First-principles data

trigonal YMgCu2Ga2 (space group P-3m1) by r²SCAN => highest NQR line (Cu) 4.79 MHz, field gradient Vzz (Ga) 6.72 ×10²¹ V/m², field gradient's asymmetry (Ga) 0.00, quadrupole coupling size (Ga) 27.8 MHz, highest NQR line (Ga) 13.9 MHz
quadruple perovskite LaCu3Cr4O12 by r²SCAN+U => highest NQR line (O) 1.54 MHz
cubic Ba2PtTiO6 (space group Fm-3m) by r²SCAN => highest NQR line (O) 2.45 MHz
cubic Tl3(SeO4)F (space group P-43m) by r²SCAN => highest NQR line (O) 3.13 MHz, field gradient Vzz (F) 0.00 ×10²¹ V/m²
cubic LaPd3Rh4O12 (space group Im-3) by r²SCAN => highest NQR line (O) 1.76 MHz
Sr2NiCmO6 (space group Fm-3m) by r²SCAN+U => highest NQR line (O) 1.79 MHz
cubic KCaRhH6 (space group F-43m) by r²SCAN => highest NQR line (H) 0.051 MHz
cubic Ba2PtHfO6 (space group Fm-3m) by r²SCAN => highest NQR line (O) 2.17 MHz
Rh3VS4 (space group P-43m) by r²SCAN => highest NQR line (S) 9.14 MHz
hexagonal CaYGa4 (space group P6/mmm) by r²SCAN => highest NQR line (Ga) 5.24 MHz
V4Si2CN (space group P-3m1) by r²SCAN => highest NQR line (N) 0.033 MHz
cubic Ra2LaIrO6 (space group Fm-3m) by r²SCAN => highest NQR line (O) 1.16 MHz
cubic Ra2YIrO6 (space group Fm-3m) by r²SCAN => highest NQR line (O) 1.38 MHz
Tl2PbS2 (space group P-3m1) by r²SCAN+rVV10 => highest NQR line (S) 0.507 MHz
cubic Rb2NaIrO6 (space group Fm-3m) by r²SCAN => highest NQR line (O) 0.698 MHz
cubic Sr2YTaO6 (space group Fm-3m) by r²SCAN => highest NQR line (O) 0.374 MHz